First-principles data

r2SCAN+rVV10 run on In2PrCl5 (Pnma) finished: √⟨u_a²⟩ of Pr at 298 K = 0.133 angstrom, square root of the b-axis mean-square displacement of Pr at 298 K = 0.107 angstrom, Pr c-axis RMS displacement at 298 K = 0.123 angstrom, √⟨u_a²⟩ of In at 298 K = 0.185 angstrom, square root of the b-axis mean-square displacement of In at 298 K = 0.201 angstrom, In c-axis RMS displacement at 298 K = 0.197 angstrom
r2SCAN run on Ti2Ba3O7 (Fmm2) finished: largest thickness-shear coupling k² = 53.8 %, maximum e31,f = 4.38 C m⁻², maximum harvesting FOM (e31,f)²/(ε_0ε_r) = 29.1 GPa
r2SCAN run on Zn3La3Ge2SbO14 (P321) finished: no = 1.928, refractive index nc (E ∥ c) = 1.939
r2SCAN+SOC run on zinc perrhenate (P-3m1), electrons (remark: The electrons are so heavy that they may hop rather than move in bands, which the calculation assumes) finished: thermoelectric power at room temperature and a carrier density of 1e+18 cm⁻³ = -760 μV/K, thermoelectric power at room temperature and a carrier density of 1e+19 cm⁻³ = -562 μV/K, thermoelectric power at room temperature and a carrier density of 1e+20 cm⁻³ = -364 μV/K, thermoelectric power at room temperature and a carrier density of 1e+21 cm⁻³ = -168 μV/K